LiSc3Ru2 (P-3m1), spin-orbit: if heavy
functional: linear response in r2SCAN
EPC constant λ: 0.26

rhombohedral Yb$_{2}$Zn$_{17}$ (R$\bar{3}$m, No. 166)
functional: linear response in r2SCAN
EPC constant λ: 0.36

trigonal YZr$_{2}$N$_{3}$ (P$\bar{3}$m1, No. 164), spin-orbit: if heavy
functional: linear response in r2SCAN
EPC constant λ: 0.63

monoclinic Hf$_{8}$C$_{3}$N$_{2}$ (C2/m, No. 12)
functional: linear response in r2SCAN
EPC constant λ: 0.35

orthorhombic Sc$_{2}$NiGaGe$_{5}$ (Amm2, No. 38)
functional: linear response in r2SCAN
EPC constant λ: 0.48

Nb4SiC3 (P63/mmc)
functional: linear response in PBEsol
EPC constant λ: 0.70

tetragonal NaAu$_{4}$In$_{2}$ (I4/mmm, No. 139)
functional: linear response in r2SCAN
EPC constant λ: 0.82

Ba2AuIn5 (Amm2)
functional: linear response in r2SCAN
EPC constant λ: 0.50

tetragonal CaZr$_{2}$Pd$_{9}$ (P4/mmm, No. 123)
functional: linear response in r2SCAN
EPC constant λ: 0.12

rhombohedral Sc$_{8}$N$_{5}$ (R$\bar{3}$m, No. 166)
functional: linear response in r2SCAN
EPC constant λ: 0.32

cubic Pr$_{12}$MgNi$_{6}$ (Im$\bar{3}$, No. 204)
functional: linear response in r2SCAN
EPC constant λ: 0.615

trigonal Pb$_{2}$La$_{4}$ICl$_{2}$ (P$\bar{3}$m1, No. 164)
functional: linear response in r2SCAN
EPC constant λ: 0.32

tetragonal TiZnGa$_{2}$ (P4/mmm, No. 123)
functional: linear response in r2SCAN
EPC constant λ: 0.18

cubic Y$_{3}$Ni$_{6}$Ga$_{2}$ (Im$\bar{3}$m, No. 229)
functional: linear response in r2SCAN
EPC constant λ: 0.40

monoclinic Sc$_{4}$Pd$_{2}$In$_{5}$ (P2/m, No. 10)
functional: linear response in r2SCAN
EPC constant λ: 0.57

monoclinic Ru$_{2}$GeP (P2$_{1}$/c, No. 14)
functional: linear response in r2SCAN
EPC constant λ: 0.27

YCu2Ge2 (I4/mmm)
functional: linear response in r2SCAN
EPC constant λ: 0.27

rhombohedral ZnAl (R$\bar{3}$m, No. 166)
functional: linear response in r2SCAN
EPC constant λ: 0.43

trigonal ZrNb$_{2}$C$_{3}$ (P$\bar{3}$m1, No. 164), spin-orbit: if heavy
functional: linear response in r2SCAN
EPC constant λ: 0.71

rhombohedral Ca$_{2}$N (R$\bar{3}$m, No. 166)
functional: linear response in r2SCAN
EPC constant λ: 0.10

Ti6Si2B (P-62m)
functional: linear response in r2SCAN
EPC constant λ: 0.20

hexagonal BaIn$_{5}$ (P6/mmm, No. 191)
functional: linear response in PBEsol
EPC constant λ: 0.94

orthorhombic ErTl (Cmcm, No. 63)
functional: linear response in r2SCAN
EPC constant λ: 0.43

TmZrN2 (R-3m)
functional: linear response in r2SCAN
EPC constant λ: 0.50